- a bilayer of PtSSe (Se-Pt-S from the bottom) on HfS2 in AbC AbC stacking, sites lettered from the bottom, anions in capitals, strained to a common lattice: r2SCAN+rVV10 (remark: not checked against measurements) E_VBM relative to the top-surface vacuum level, at k = Γ + 0.41(K − Γ) -6.664 eV, layer-projected weight of the valence band maximum (VBM) on layer 1 from the bottom 2 %, layer-projected weight of the valence band maximum (VBM) on layer 2 from the bottom 98 %, E_CBM at M w.r.t. the vacuum above the top surface -5.883 eV, layer 1 character of the conduction-band minimum (bottom layer = 1) 99 %, layer 2 character of the conduction-band minimum (bottom layer = 1) 1 %
- O3 adsorbed on Ir(211) precovered with 1.6 hfac per nm², 1.82 nm² cell, hfac: hexafluoroacetylacetonate: rev-vdW-DF2 (remark: an adsorbed state may be short-lived; only a state on top of the layer, and a chemisorbed one may have been missed; it may split as it lands) Bader net charge Q_ads -0.12 e, work function change upon adsorption, ΔΦ 0.15 eV, highest adsorbate normal-mode frequency (harmonic approximation) 1109 1/cm
- (101)-oriented alpha-cristobalite SiO2 with 4.9 Q3 Si-OH surface sites per nm², band of the symmetric C-H stretch of CH3 bonded to Si (3 modes per cell) at the reacting site before the step O-SiMe3* + AlMe2(OiPr) → O-AlMe(OiPr)* + SiMe4 (earlier: SiMe3(NMe2) binds at O-H and loses NMe2 as HNMe2), slab model with a cell area of 1.6 nm²: PBEsol (remark: such values missed their lab check in r2SCAN+rVV10) intensity-weighted band centre (harmonic) 2945 1/cm
- vanadium aluminum carbide (space group P63/mmc, #194), bound O–vacancy pair, with the vacancy on the V site,, 3 Al and 1 V around the oxygen atom: r2SCAN nearest O–Al separation 1.80 angstrom, nearest O–V separation 2.09 angstrom, distance from O to the nearest occupied ideal Al lattice site 1.67 angstrom, distance from O to the nearest V vacancy 2.2 angstrom
- m-hafnium dioxide, S-W pair (S_O–W_Hf), charge 0, spin 1, on the O site with 3 Hf at a mean 2.08 Å, about C1 symmetry, nucleus: Hf with 7 O at 2.04 to 2.25 Å, 3.34 Å from the atom with the most spin: HSE06 integrated spin magnetization in the atom's Voronoi volume 0.005 electrons, d-orbital spin population in the atom's PAW sphere 0.004 electrons
- the gas-phase oxidative addition NbCp(CO)3 + SiH2Cl2 → NbH(SiHCl2)Cp(CO)3: transition-state theory with Eckart tunneling on PBE0-D3(BJ)//ωB97X-D3(BJ) (remark: the same calculation in ωB97M-V missed its lab check on rates; in ωB97M-V at 300 °C it's limited by collisions, so only an upper bound; overstated, as the saddle lies below the reactants; may be far slower at low pressure) common logarithm of the high-pressure limiting rate coefficient in cm³ molecule⁻¹ s⁻¹ at 100 °C -9.6, common logarithm of the high-pressure limiting rate coefficient in cm³ molecule⁻¹ s⁻¹ at 200 °C -9.5, common logarithm of the high-pressure limiting rate coefficient in cm³ molecule⁻¹ s⁻¹ at 300 °C -9.5, common logarithm of the high-pressure limiting rate coefficient in cm³ molecule⁻¹ s⁻¹ at 400 °C -9.5
- gas-phase dissociative electron attachment e⁻ + AsH(OiPr)2 → As(OiPr)2⁻ + H: r2SCAN-D4//ωB97X-D3(BJ) (remark: not checked against measurements) E_th (thermochemical, 0 K) 1.88 eV
- monoclinic zirconium oxide (space group P21/c, #14), As at the Zr position (As_Zr), net magnetization 1 μB (q = -2), 0 μB (q = -3): DD-r2SCAN (remark: one charge is never the lowest (negative U); the same atoms are lower as another defect) offset ΔQ of the potential energy curve minima for charge states -2 and -3 3.21 amu^½ Å, maximum displacement of any atom between the q = -2 and q = -3 geometries 0.23 angstrom
- clean (110) surface of molybdenum, band of the symmetric Mo-Cl stretch of Cl bonded to three Mo (mixed with the symmetric W-Cl stretch of Cl bonded to Mo and W; one mode per cell) at the reacting site after the step WCl5 → WCl4* + Cl*, slab model with a cell area of 1.1 nm²: PBEsol (remark: such values missed their lab check in r2SCAN+rVV10; the product may have lower forms) band position (harmonic approximation) 303 1/cm
- amorphous ternary oxide containing indium and gallium in a mole ratio of 1 to 1, O atom (neighbours Ga at 1.82 Å (which has 4 O), Ga at 2.00 Å (4 O), In at 2.16 Å (6 O), In at 2.31 Å (6 O); 2.33 Å from the defect) at an O vacancy holding one H (charge +1; as H on metal; the missing O was bonded to 1 In and 2 Ga; nearest metals Ga at 1.9 Å, In at 2.2 Å, Ga at 2.4 Å, Ga at 2.9 Å and Ga at 3.5 Å): r2SCAN ΔSCF (remark: not checked against measurements; a learned potential made the glass; without the cell's charged background, about 0.2 eV higher per unit of positive charge) O 1s chemical shift in binding energy, referenced to the average of all O sites in the defect-free film 0.71 eV
- Al(N(CH3)2)* → Al* + N(CH3)2* on Al-terminated Ni2Al3(10-11): rev-vdW-DF2 d_TS(Al-N), breaking bond 2.94 angstrom, rigid-slab imaginary frequency at the first-order saddle point, given as a positive number 189 1/cm, net adsorbate charge at the transition state from Bader analysis -0.64 e, zero-point energy contribution to the forward activation barrier -0.06 eV
- clean InAs(110), C atom (in C2H5Zn; bonded to 3 H and C) of the adsorbed product of the step ZnEt2 → ZnEt* + Et*, surface coverage 0.64 nm⁻²: HSE06 ΔSCF on r2SCAN+rVV10 geometries (remark: its lab check passed, but had no case like this; the product may have lower forms) E_B(C 1s) (adsorbate-free surface E_vac = 0, calibrated to one experimental line) 289.56 eV
- 4H-silicon carbide, Mg-P pair (Mg_Si–P_C), 4H polytype, charge -1, C3v symmetry, local vibrational mode: the 3rd highest of 5, mostly of atoms other than the defect's Mg, 2-fold degenerate, in a phonon gap: r2SCAN (remark: its lab check passed, but had no case like this) change in harmonic vibrational wavenumber when magnesium-26 replaces magnesium-24 in the defect center -2.0 1/cm
- bare W(110), one impact of a neutral 50 eV Ar atom, incident along the normal, on a line that passes 1.57 Å from W at the top and 1.69 Å from W at the top, slab at 0 K: r2SCAN molecular dynamics (remark: one trajectory, not a mean) max. Ar depth relative to the highest host atom (positive below, negative above) 0.81 angstrom, closest-approach distance r_min of the projectile to any tungsten atom 1.47 angstrom, maximum W recoil energy in the slab 14.30 eV
- the reaction Co(acac)2(g) + Si2H6(g) → CoSi2(s) + 6/5 CH2CCCCH2(g) + 4 CO(g) + 38/5 H2(g), acac: acetylacetonate: rev-vdW-DF2 (remark: this method missed its lab check, putting depositions too far uphill) ΔE_elec of reaction 8.70 eV, reaction free energy at 200 °C with each gas at 1 bar 0.15 eV, reaction free energy at 300 °C with each gas at 1 bar -1.32 eV, reaction free energy at 400 °C with each gas at 1 bar -2.80 eV
- RhCl3* + H* → RhCl2* + HCl* over Rh(111) at an H precoverage of 11.9 per nm², periodic surface cell of 1.01 square nanometres: harmonic transition-state theory on optB88-vdW//rev-vdW-DF2 (remark: the same calculation in rev-vdW-DF2 missed its lab check on clean surfaces' barriers; the barrier may be too high, as the path starts above the reactants' lowest state; the barrier may be too low, as DFT didn't follow the whole path; DFT didn't follow the whole path; may be too fast, as any rise to the separated fragments isn't counted) log10 k_fwd (s⁻¹ per site, unit coverages) at 200 °C -3.5, log10 k_fwd (s⁻¹ per site, unit coverages) at 300 °C -0.6, log10 k_fwd (s⁻¹ per site, unit coverages) at 400 °C 1.5
- cubic Y2O3 (space group Ia-3), Sb on Y's site, in its lowest form at each charge: HSE06 (remark: not checked against measurements) P_min (q = +2, E_F at VBM), lowest principal value of the elastic dipole tensor P_ij (P > 0 for expansion) -9.4 eV, intermediate principal double-force moment of the defect (elastic dipole, positive = expansive), charge +2, Fermi level at the top of the valence band -9.4 eV, P_1 in the +2 charge state for E_F = E_v (elastic dipole principal values ordered P_1 ≥ P_2 ≥ P_3, positive for dilatation of the crystal) -6.1 eV
- amorphous In-Ga-Zn-O (In:Ga:Zn = 1:3:6), Zn atom (bonded to 4 O; 3.31 Å from the defect) at interstitial H (charge -1; as H on metal; nearest metals Zn at 1.6 Å, Zn at 1.9 Å, Zn at 2.7 Å, Ga at 2.9 Å and Zn at 3.3 Å): r2SCAN (remark: not checked against measurements; a learned potential made the glass; usually not the lowest form at this charge; includes a lasting rearrangement of the glass; without the cell's charged background, about 0.2 eV higher per unit of positive charge; with the core hole its sign may differ) initial-state Zn 1s core-level binding energy shift relative to the Zn average in the defect-free film 0.43 eV, Zn 1s BE shift (initial state only, same atom, defective minus pristine) 0.41 eV
- SiH3CH3* → CH3* + SiH3* on silicon-terminated tetragonal MoSi2(112) with 4.0 preadsorbed PF3/nm², periodic surface cell of 1.24 square nanometres: RPBE//rev-vdW-DF2 (remark: the surface itself rearranges; the layer rearranges into a lower form than its reference; the layer has a lower arrangement that the search missed; counts from the reactant's rearranged layer; the top may be too high, as its layer is in a higher form than the reactant's; the search may have missed a lower arrangement of the layer; only an estimate, as no saddle converged; the reactant is unbound in this method, so this means little) intrinsic activation energy of the surface step, from the adsorbed reactant 1.86 eV
- short-circuited metal-insulator-metal stack (metal: Nb(111), insulator: wurtzite AlN(0001)), 8 cation planes thick, bcc Nb strained to fit the film, abrupt single-domain model, planes counted from the interface that the polarization points away from: r2SCAN+rVV10 (remark: not checked against measurements; an electrode reconstructed) LDOS at E_F (cation plane 7) 0.0033 per eV per cation, LDOS at E_F (cation plane 8) 0.019 per eV per cation
- alpha-aluminium oxide, C-Zn pair (C_O–Zn_Al), charge 0, spin 1/2, about C1 symmetry, nucleus: Al with 5 O at 1.80 to 2.03 Å and 1 C at 2.00 Å, 2.0 Å from the atom with the most spin: DD-PBE0 on HSE06 geometries (remark: this charge is never the stable one; the isotropic part lacks core polarization) a_iso(²⁷Al) 18.4 MHz, ²⁷Al anisotropic hyperfine constant b (A∥ = a + 2b) 5.74 MHz
- inward diffusion of O at the Si-terminated (021) face of the C49 phase of TiSi2, axes a < c < b, 1.2 O atoms/nm², from its most stable site up to 2.37 Å deep to that 2.37 to 4.73 Å deep: BEEF-vdW on rescaled rev-vdW-DF2 geometries (remark: not checked against measurements; the real surface would probably be partly covered by its own adatoms; metastable, as a structure with a displaced host atom lies lower) overall energy barrier without zero-point correction 1.07 eV
- gas-phase reaction CH2CNCCH → CHCNC + CH2: optB88-vdW//PBE0-D3(BJ) (remark: not checked against measurements) 298 K enthalpy of reaction 414.0 kJ mol⁻¹
- C_O with added H near the a-Al2O3/a-InGa3Zn2O8 interface, within non-crystalline InGa3Zn2O8, 1.0 Å from interface no. 1: HSE06 (remark: one site in one model; not checked against measurements) binding energy of H relative to a free H atom (positive if bound), charge state -1 before and after binding 4.27 eV
- gaseous Te(SH)2, name: bis(sulfanyl)tellurium: binary-encounter-Bethe (BEB) theory on Hartree-Fock orbitals with an ωB97M-V threshold (remark: this method missed its lab check) total electron ionization (EI) cross-section maximum 13.1 Å²
- H-passivated Si(111) surface with one H bonded to each top-layer Si, band of the rock of CH2 bonded to C and N (mixed with the rock of CH3 bonded to C; 3 modes per cell) at the reacting site after the step Si-H* + Hf(NEtMe)4 → Si-Hf(NEtMe)3* + HNEtMe, slab model with a cell area of 1.2 nm²: r2SCAN+rVV10 (remark: not checked against measurements; the product may have lower forms) absolute IR intensity A per cell (E-field perpendicular to the surface) 0.3 km/mol
- gas-phase protolysis WH(CH3O)Cp2 + CH3OH → W(CH3O)2Cp2 + H2: ωB97X-D3(BJ) S(TS) − S(separated reactants) at 298 K and 1 bar on the singlet spin surface -145.4 J/(mol K), zero-point energy correction to the activation enthalpy from separated reactants (singlet pathway) -14.0 kJ mol⁻¹
- platinum dialuminide (space group Fm-3m, #225), fluorite phase, relaxed tensile test along [111], constant confining pressure of 4 GPa, σ and ε referenced to the hydrostatically compressed crystal: r2SCAN (remark: past the first instability in r2SCAN) dilatation at 15% applied strain in tension 3.0 %, dilatation at 17.5% applied strain in tension 3.4 %, dilatation at 20% applied strain in tension 3.9 %, dilatation at 22.5% applied strain in tension 4.7 %, dilatation at 25% applied strain in tension 5.5 %, dilatation at 27.5% applied strain in tension 6.5 %
- MoN (space group Pnma), added In atom, having taken the site of one Mo, which it pushed off: r2SCAN partial charge on indium from Bader analysis 1.32 e, local magnetic moment on In 0 μ_B, relaxation volume 29.2 Å^3, nearest In–N separation 2.24 angstrom, nearest In–Mo separation 2.77 angstrom
- zinc-blende GaAs (space group F-43m), Se on As's site next to a vacancy of Ga, charge -1, spin 1/2, about Cs symmetry, nucleus: As with 4 Ga at 2.45 to 2.49 Å, 4.17 Å from the atom with the most spin, mean of 2 alike: PBEsol on HSE06 geometries (remark: probably depends on the cell's size) quadrupole coupling constant e²qQ/h of ⁷⁵As 12.6 MHz, integrated spin magnetization in the atom's Voronoi volume 0.037 electrons
- gas-phase ligand-exchange reaction SiF2(CH3)2 + Al(CH3)3 → SiF(CH3)3 + Al(CH3)2F: r2SCAN-D4//ωB97X-D3(BJ) (remark: not checked against measurements) enthalpy barrier at 298 K with respect to the free reactants on the singlet potential energy surface 48.1 kJ mol⁻¹
- S-substituted 4H-SiC (P63mc, 6.25% of Si atoms replaced, dopant density 3.0×10²¹ cm⁻³), r2SCAN cell dimensions of the dopant-free crystal, periodic neutral dopants, k site 4-fold coordinated by C, local point group m, spin-orbit effects excluded: r2SCAN (remark: not checked against measurements) doping-induced shift of the fourth-lowest level in the CB-edge splitting 0.230 eV, relative spectral weight of the fourth-lowest level of the split CB edge 12 %